DFT results

When the band of the O-H stretch of weakly hydrogen-bonded OH bonded to Si (one mode per cell) at the reacting site after the step O-H* + MoO2Cl2 → O-MoO2Cl* + HCl on OH-modified Si(111) with one Si–OH bond at every surface Si atom (1.2 nm² cell) is calculated with r2SCAN+rVV10 (remark: an idealized termination; the product may have lower forms), the harmonic vibrational frequency is 3742 cm⁻¹ and the harmonic vibrational frequency upon H-to-D isotopic substitution is 2725 cm⁻¹.
When the band of the C-H stretch of CH bonded to three C (16 modes per cell) on diamond(100)-(2×1), with one H on each dimer atom (1.0 nm² cell) is calculated with r2SCAN+rVV10, the harmonic vibrational frequency (intensity-weighted average) is 3021 cm⁻¹, the Morse-corrected vibrational frequency is 2887 cm⁻¹ and the harmonic vibrational frequency upon H-to-D isotopic substitution is 2225 cm⁻¹.
We ran RPBE at r2SCAN's lattice on phosphorus at the silicon position next to nitrogen at the carbon position in 4H-SiC in P6_3mc (4H polytype, charge 0, Cs symmetry, local vibrational mode: the 2nd highest of 3, mostly of atoms other than the defect's P and N, in a phonon gap) (remark: its lab check passed, but had no case like this) and found that its harmonic frequency is 690 cm⁻¹.
We ran PBEsol at r2SCAN's lattice on nitrogen at the arsenic position next to beryllium at the gallium position in zincblende GaAs in F-43m (charge -1, C3v symmetry, local vibrational mode: the 2nd highest of 4, shared by the defect's N and Be, 2-fold degenerate) and found that its ω_harm (64-site cell, 1 k-point) is 468 cm⁻¹.
When a gain peak (mostly the umbrella of CH3 bonded to Al) in the infrared difference spectrum (after less before, reacting groups only, field normal to the surface, 20 cm-1 line width) of the step AlMe3 → AlMe2* + Me* on bare ruthenium (0001) substrate (1.0 nm² cell) is calculated with r2SCAN+rVV10 (remark: such values missed their lab check in r2SCAN+rVV10; the product may have lower forms), the harmonic vibrational frequency is 1195 cm⁻¹.
We ran PBEsol at r2SCAN's lattice on Be on Ga's site next to F on N's site in wurtzite GaN in P63mc (charge -1, C1 but nearly Cs symmetry, local vibrational mode: the 3rd highest of 4, in a phonon gap) (remark: its lab check passed, but had no case like this) and found that its harmonic frequency is 450 cm⁻¹.
We ran r2SCAN+rVV10 on the band of the Al-O stretch of OH bonded to two Al and Hf (one mode per cell) at the reacting site after the step O-H* + HfI4 → O-HfI3* + HI on hydroxylated α-Al2O3(0001), with 15.3 bridging OH per nm² (1.4 nm² cell) (remark: such values missed their lab check in r2SCAN+rVV10; the product may have lower forms; less sure, as it couples to atoms that were held) and found that its harmonic vibrational frequency is 632 cm⁻¹ and its harmonic vibrational frequency upon H-to-D isotopic substitution is 595 cm⁻¹.
We ran r2SCAN+rVV10 on the band of the bend of OH bonded to Si (one mode per cell) at the reacting site before the step O-H* + SiMe3(NMe2) → O-SiMe3* + HNMe2 on dried amorphous SiO2 surface exposing strained silicon atoms and bearing 1.4 free OH groups per square nanometer (1.5 nm² cell) (remark: such values missed their lab check in r2SCAN+rVV10; one small patch, and a learned potential made the glass) and found that its harmonic vibrational frequency is 854 cm⁻¹.
When the band of the antisymmetric Mo-O stretch of O bonded to Mo (one mode per cell) at the reacting site after the step N-H* + MoO2Cl2 → N-MoO2Cl* + HCl on TiN(111), with a full layer of NH in the places of the next N (0.9 nm² cell) is calculated with rev-vdW-DF2 (remark: such values missed their lab check in r2SCAN+rVV10; an idealized termination; the product may have lower forms), the harmonic vibrational frequency is 906 cm⁻¹.
We ran DFT (PBEsol) on the band of the bend of OH bonded to In and Zr (the highest in wavenumber of 3 such; one mode per cell) at the reacting site after the step O-ZrCl3* + H2O → O-ZrCl2(OH)* + HCl (earlier: ZrCl4 binds at O-H and loses Cl as HCl) on amorphous InGaZnO4 slab bearing 6.9 OH per square nanometer of surface (1.2 nm² cell) (remark: such values missed their lab check in r2SCAN+rVV10; one small patch, and a learned potential made the glass; other bonds also changed, which the equation doesn't show; the product may have lower forms) and found that its harmonic vibrational frequency is 1134 cm⁻¹.
When hydrogen in an interstitial position next to carbon at the arsenic position in zincblende AlAs (charge -2, C2v symmetry, local vibrational mode: the 14th highest of 14, mostly of atoms other than the defect's H and C, in a phonon gap) is calculated with r2SCAN meta-GGA (remark: its lab check passed, but had no case like this), the harmonic frequency is 239 cm⁻¹ and the harmonic LVM frequency (defect carbon as ¹³C instead of ¹²C) is 238 cm⁻¹.
When hydrogen in an interstitial position next to arsenic on the boron site in cubic BAs (charge +1, C3v symmetry, local vibrational mode: the 2nd highest of 2, a bend or wag of H across its bond to As, 2-fold degenerate) is calculated with RPBE at r2SCAN's lattice (remark: the cell may be too small), the ω_harm (64-site cell, 1 k-point) is 1098 cm⁻¹.
When La on Hf's site next to N on O's site in HfZrO4 in Pc (polar orthorhombic phase, Hf and Zr in alternate (001) planes, charge 0, at a 4-fold site of O, C1 symmetry, local vibrational mode: the only one, mainly a stretch of O-N) is calculated with HSE06 at r2SCAN's lattice (remark: its lab check passed, but had no case like this; may lie within the host's longitudinal optical band), the harmonic frequency is 877 cm⁻¹.
We ran rev-vdW-DF2 on the band of the N-C stretch of CH2 bonded to C and N (mixed with the N-C stretch of CH3 bonded to N; the highest in wavenumber of 4 such; one mode per cell) at the reacting site after the step Hf(NEtMe)4 → Hf(NEtMe)3* + NEtMe* on clean β-Si3N4(0001) surface (1.5 nm² cell) (remark: such values missed their lab check in r2SCAN+rVV10; the product may have lower forms) and found that its harmonic vibrational frequency is 1169 cm⁻¹.
We ran HSE06 at r2SCAN's lattice on N on P's site next to a vacancy of Ga in zinc-blende GaP in F-43m (charge -3, C3v symmetry, local vibrational mode: the highest of 2, 2-fold degenerate) and found that its ω_harm (64-site cell, 1 k-point) is 649 cm⁻¹.
We ran PBEsol at r2SCAN's lattice on F on O's site next to interstitial H in alpha-SnO in P4/nmm (charge +2, C1 symmetry, local vibrational mode: the highest of 3, mainly a stretch of O-H) and found that its ω_harm (72-site cell, 1 k-point) is 3163 cm⁻¹.